{"formula": "initially bare Al(111), then modified (added O: 4.8 per nm²)", "case": "recoil ejection of O from the surface, kick along the outward normal to the O atom, which has 3 O-Al bonds to the surface and lies 0.01 Å below the highest atom, 0.83 nm² cell at 0 K, one trajectory after a recoil of 9.763 eV", "xc": "r²SCAN molecular dynamics", "force on O at 5.07 fs (positive back toward the surface) [eV/Å]": 3.97, "force on O at 10.79 fs (positive back toward the surface) [eV/Å]": 5.18, "force on O at 16.62 fs (positive back toward the surface) [eV/Å]": 3.68, "force on O at 25.4 fs (positive back toward the surface) [eV/Å]": 1.71, "force on O at 36 fs (positive back toward the surface) [eV/Å]": 1.06, "force on O at 46.19 fs (positive back toward the surface) [eV/Å]": 0.74}